{"formula": "BaCaLa2Te4", "sg": "P2/m, monoclinic", "xc": "r2SCAN+rVV10", "G [GPa]": 24.8, "modulus of elasticity in tension [GPa]": 63.2, "transverse contraction ratio": 0.28, "crystal density [g/cc]": 5.67, "bulk modulus (K) [GPa]": 47.1, "universal anisotropy factor AU": 2.6}
{"formula": "Sc2Mg3Ni2", "sg": "Cmmm, orthorhombic", "xc": "r2SCAN", "G [GPa]": 27.9, "modulus of elasticity in tension [GPa]": 72.3, "transverse contraction ratio": 0.30, "crystal density [g/cc]": 3.48, "bulk modulus (K) [GPa]": 58.8, "universal anisotropy factor AU": 3.8}
{"formula": "VB2O4", "sg": "C2/c", "xc": "r2SCAN+U", "G [GPa]": 132, "modulus of elasticity in tension [GPa]": 325, "transverse contraction ratio": 0.23, "crystal density [g/cc]": 4.04, "bulk modulus (K) [GPa]": 202, "universal anisotropy factor AU": 0.37}
{"formula": "Y3FeSi3", "sg": "C2/m", "xc": "r2SCAN", "G [GPa]": 68.0, "modulus of elasticity in tension [GPa]": 164, "transverse contraction ratio": 0.20, "crystal density [g/cc]": 4.80, "bulk modulus (K) [GPa]": 91.9, "universal anisotropy factor AU": 0.14}
{"formula": "La3Mg3IrAu2", "sg": "P-62m, hexagonal", "xc": "r2SCAN", "G [GPa]": 20.0, "modulus of elasticity in tension [GPa]": 54.5, "transverse contraction ratio": 0.36, "crystal density [g/cc]": 8.08, "bulk modulus (K) [GPa]": 65.9, "universal anisotropy factor AU": 0.38}
{"formula": "beta1-NiZn", "sg": "P4/mmm", "xc": "r2SCAN", "G [GPa]": 70.4, "modulus of elasticity in tension [GPa]": 186, "transverse contraction ratio": 0.32, "crystal density [g/cc]": 8.91, "bulk modulus (K) [GPa]": 171, "universal anisotropy factor AU": 2.6}
{"formula": "C12H10I3N2Sb", "sg": "P-1, triclinic", "xc": "r2SCAN+rVV10", "G [GPa]": 7.2, "modulus of elasticity in tension [GPa]": 18.9, "transverse contraction ratio": 0.30, "crystal density [g/cc]": 2.77, "bulk modulus (K) [GPa]": 11.2, "universal anisotropy factor AU": 11}
{"formula": "Hf3MnFe2", "sg": "P4/mmm, tetragonal", "xc": "r2SCAN", "G [GPa]": 70.0, "modulus of elasticity in tension [GPa]": 176, "transverse contraction ratio": 0.25, "crystal density [g/cc]": 12.1, "bulk modulus (K) [GPa]": 119, "universal anisotropy factor AU": 0.08}
{"formula": "CdO (cadmium monoxide)", "sg": "Fm-3m, cubic", "observed": "density = 8.238 g/cm³ (cubic, 300 K, X-ray cell volume), bulk modulus = 140 GPa", "xc": "r2SCAN", "G [GPa]": 53.5, "modulus of elasticity in tension [GPa]": 143, "transverse contraction ratio": 0.34, "crystal density [g/cc]": 8.18, "bulk modulus (K) [GPa]": 149, "universal anisotropy factor AU": 0.00}
{"formula": "ordered Mg0.5Zn0.5Se", "sg": "Pna21, orthorhombic", "xc": "r2SCAN+rVV10", "G [GPa]": 21.3, "modulus of elasticity in tension [GPa]": 56.9, "transverse contraction ratio": 0.34, "crystal density [g/cc]": 4.24, "bulk modulus (K) [GPa]": 58.4, "universal anisotropy factor AU": 0.16}
{"formula": "SrGe(AsO4)2", "sg": "C2/m, monoclinic", "xc": "r2SCAN", "G [GPa]": 50.9, "modulus of elasticity in tension [GPa]": 124, "transverse contraction ratio": 0.22, "crystal density [g/cc]": 4.62, "bulk modulus (K) [GPa]": 64.5, "universal anisotropy factor AU": 0.89}
{"formula": "C6H7BrO4", "sg": "P21, monoclinic", "xc": "r2SCAN+rVV10", "G [GPa]": 6.3, "modulus of elasticity in tension [GPa]": 15.7, "transverse contraction ratio": 0.25, "crystal density [g/cc]": 2.03, "bulk modulus (K) [GPa]": 10.5, "universal anisotropy factor AU": 2.4}